DFT-PBEsol predicts that AlKSeTe in I212121 (+3.6% uniaxial strain along [010]) has a wavenumber of the lowest-lying optical phonon at the Brillouin zone centre (negative if imaginary) of 39.44 cm-1, a direction-averaged optical dielectric constant of 5.321 and an orientationally averaged refractive index in the long-wavelength limit of 2.307.